Calculated properties

Formula & Symmetry & Method & μ₀M_spin [T] \\
\hline
MnNi₇Sb₂As₂ & I4/mmm & r2SCAN+SOC & 0.27 \\